Calculated properties

tungsten carbide in No. 187, sulfur interstitial migration, minimum-energy state with S replacing and expelling an C atom, at the highest saddle for diffusion within the (001) plane, 3 C and 2 W around S; r2SCAN; shortest S-C interatomic distance 1.71 angstrom; shortest S-W interatomic distance 2.22 angstrom; distance from S to the nearest ideal C lattice site 1.35 angstrom; sulfur hopping distance 1.02 angstrom